We ran DFT-r2SCAN on ZrMoSi in Pnma and found that its line resistivity at 8 nm linewidth and 300 K (square cross-section, r2SCAN with any spin-orbit coupling correction) is 54.1 uOhm cm, its r2SCAN Drude scattering time τ of electrons at room temperature, including any SOC correction is 13.7 fs, its phonon contribution to the resistivity at 77 K from Ziman's formula with the r2SCAN functional and any spin-orbit coupling (SOC) correction is 4.48 uOhm cm, its Drude plasma frequency calculated with r2SCAN is 2.98 eV, its (1/ρ)(dρ/dT) of the phonon-limited resistivity at room temperature in r2SCAN with any SOC correction is 0.385 % per K and its r2SCAN electrical resistivity anisotropy ratio (max/min, including any SOC correction) is 1.60. We ran DFT-r2SCAN on ScIn₂Se₄ in R-3m and found that its line resistivity at 8 nm linewidth and 300 K (square cross-section, r2SCAN with any spin-orbit coupling correction) is 324.6 uOhm cm, its r2SCAN Drude scattering time τ of electrons at room temperature, including any SOC correction is 3.3 fs, its phonon-limited electrical resistivity at 77 K from the Ziman formula is 70.21 uOhm cm, its bare plasma frequency from the r2SCAN functional, after any correction for spin-orbit effects is 2.18 eV, its (1/ρ)(dρ/dT) of the phonon-limited resistivity at room temperature in r2SCAN with any SOC correction is 0.341 % per K and its r2SCAN electrical resistivity anisotropy ratio (max/min, including any SOC correction) is 1.29. We ran DFT-r2SCAN on V₅P₂N in Pbam and found that its line resistivity at 8 nm linewidth and 300 K (square cross-section, r2SCAN with any spin-orbit coupling correction) is 108.7 uOhm cm, its Drude transport lifetime τtr at room temperature is 11.8 fs, its phonon contribution to the resistivity at 77 K from Ziman's formula with the r2SCAN functional and any spin-orbit coupling (SOC) correction is 10.05 uOhm cm, its Drude plasma frequency calculated with r2SCAN is 1.90 eV, its (1/ρ)(dρ/dT) of the phonon-limited resistivity at room temperature in r2SCAN with any SOC correction is 0.417 % per K and its r2SCAN electrical resistivity anisotropy ratio (max/min, including any SOC correction) is 2.05. We ran DFT-r2SCAN on Nb₃Mo in Fm-3m and found that its line resistivity at 8 nm linewidth and 300 K (square cross-section, r2SCAN with any spin-orbit coupling correction) is 18.5 uOhm cm, its r2SCAN Drude scattering time τ of electrons at room temperature, including any SOC correction is 5.7 fs, its phonon contribution to the resistivity at 77 K from Ziman's formula with the r2SCAN functional and any spin-orbit coupling (SOC) correction is 1.70 uOhm cm, its bare plasma frequency from the r2SCAN functional, after any correction for spin-orbit effects is 8.61 eV, its (1/ρ)(dρ/dT) of the phonon-limited resistivity at room temperature in r2SCAN with any SOC correction is 0.365 % per K and its r2SCAN electrical resistivity anisotropy ratio (max/min, including any SOC correction) is 1.00. When Mg₃InN in Pm-3m is calculated with DFT-r2SCAN, the line resistivity at 8 nm linewidth and 300 K (square cross-section, r2SCAN with any spin-orbit coupling correction) is 27.8 uOhm cm, the r2SCAN Drude scattering time τ of electrons at room temperature, including any SOC correction is 16.3 fs, the phonon contribution to the resistivity at 77 K from Ziman's formula with the r2SCAN functional and any spin-orbit coupling (SOC) correction is 1.45 uOhm cm, the bare plasma frequency from the r2SCAN functional, after any correction for spin-orbit effects is 5.01 eV, the (1/ρ)(dρ/dT) of the phonon-limited resistivity at room temperature in r2SCAN with any SOC correction is 0.397 % per K and the r2SCAN electrical resistivity anisotropy ratio (max/min, including any SOC correction) is 1.00. We ran DFT-r2SCAN on Ca₂AlSi₃ in Imm2 and found that its line resistivity at 8 nm linewidth and 300 K (square cross-section, r2SCAN with any spin-orbit coupling correction) is 36.0 uOhm cm, its r2SCAN Drude scattering time τ of electrons at room temperature, including any SOC correction is 7.7 fs, its phonon contribution to the resistivity at 77 K from Ziman's formula with the r2SCAN functional and any spin-orbit coupling (SOC) correction is 5.79 uOhm cm, its bare plasma frequency from the r2SCAN functional, after any correction for spin-orbit effects is 4.12 eV, its (1/ρ)(dρ/dT) of the phonon-limited resistivity at room temperature in r2SCAN with any SOC correction is 0.371 % per K and its r2SCAN electrical resistivity anisotropy ratio (max/min, including any SOC correction) is 2.12. We ran DFT-r2SCAN on Zr₄SiC₃ in P6₃/mmc and found that its line resistivity at 8 nm linewidth and 300 K (square cross-section, r2SCAN with any spin-orbit coupling correction) is 46.5 uOhm cm, its r2SCAN Drude scattering time τ of electrons at room temperature, including any SOC correction is 9.3 fs, its phonon contribution to the resistivity at 77 K from Ziman's formula with the r2SCAN functional and any spin-orbit coupling (SOC) correction is 4.13 uOhm cm, its bare plasma frequency from the r2SCAN functional, after any correction for spin-orbit effects is 4.23 eV, its (1/ρ)(dρ/dT) of the phonon-limited resistivity at room temperature in r2SCAN with any SOC correction is 0.402 % per K and its r2SCAN electrical resistivity anisotropy ratio (max/min, including any SOC correction) is 1.16. We ran DFT-r2SCAN on SrZn₅ in P6/mmm and found that its line resistivity at 8 nm linewidth and 300 K (square cross-section, r2SCAN with any spin-orbit coupling correction) is 18.7 uOhm cm, its Drude transport lifetime τtr at room temperature is 8.8 fs, its phonon contribution to the resistivity at 77 K from Ziman's formula with the r2SCAN functional and any spin-orbit coupling (SOC) correction is 2.89 uOhm cm, its Drude plasma frequency calculated with r2SCAN is 6.05 eV, its (1/ρ)(dρ/dT) of the phonon-limited resistivity at room temperature in r2SCAN with any SOC correction is 0.349 % per K and its r2SCAN electrical resistivity anisotropy ratio (max/min, including any SOC correction) is 1.62.